{"formula": "hexagonal ScNi₂Al₃", "sg": "P6₃/mmc", "xc": "r2SCAN", "average DOS within approximately ±0.4 eV of the Fermi level [states/eV per atom]": 0.383}